Computed values

DFT (PBEsol) run on Ca₂Zn₃Al [P6₃/mmc], (10-10) slab, 4.8 Å thick finished: work function = 2.9 eV